First-principles data

According to HSE06, an N atom (bonded to 3 Ga at 1.94 to 1.95 Å; 0.0 Å from the defect's centre; 1.2 Å into the GaN from the interface at the N face (000-1) of GaN) at an N dangling bond (backed by three Ga) (charge 0; spin moment 1 μB; 1.2 Å into the GaN from the interface at the N face (000-1) of GaN) in a stack of HfO₂/GaN(0001) interface (remark: one small model of the interface) has a ground-state N partial charge from intrinsic atomic orbitals of -0.60 e.

At the HSE06 level, an added N atom (bonded to 2 O at 1.22 to 1.26 Å and 1 In at 2.45 Å; 0.9 Å into the amorphous InGaZnO4 from the interface) at an O vacancy with added N (charge +5; 0.9 Å into the amorphous InGaZnO4 from the interface) in a stack of a-SiO₂ on a-InGaZnO₄ (remark: one small model of the interface; includes a wider rearrangement of the stack; an unsure alignment; atoms move off their sites) shows a ground-state N partial charge from intrinsic atomic orbitals of 0.36 e.

At the HSE06 level, an N atom (bonded to 3 Si at 1.74 to 1.87 Å; 2.6 Å from the defect's centre; 1.9 Å into the amorphous Si4O5N2 from the interface) at a Si dangling bond (backed by three Si, a centre of the Pb family) with added OH (charge 0; 0.7 Å into the Si from the interface) in a stack of Si₄O₅N₂ layer on the (001) surface of silicon (remark: one small model of the interface) shows a ground-state N partial charge from intrinsic atomic orbitals of -1.10 e.

At the HSE06 level, an N atom (bonded to 1 H at 1.02 Å and 2 Si at 1.72 to 1.75 Å; 2.5 Å from the defect's centre; 2.6 Å into the amorphous Si3N4 from the interface at the Ga face (0001) of GaN) at an N dangling bond (backed by two Si and one Ga) (charge 0; spin moment 1 μB; 1.1 Å into the amorphous Si3N4 from the interface at the Ga face (0001) of GaN) in a stack of Si3N4 on the polar faces of GaN (remark: one small model of the interface) shows a ground-state N partial charge from intrinsic atomic orbitals of -0.94 e.

At the HSE06 level, an N atom (bonded to 3 Ga at 1.92 Å; 2.2 Å from the defect's centre; 3.9 Å into the GaN from the interface at the Ga face (0001) of GaN) at a Ga vacancy (charge 0; spin moment 3 μB; 6.1 Å into the GaN from the interface at the Ga face (0001) of GaN) in a stack of Al₂O₃/GaN(0001) interface (remark: one small model of the interface; the glass has partly ordered) shows a ground-state N partial charge from intrinsic atomic orbitals of -0.61 e.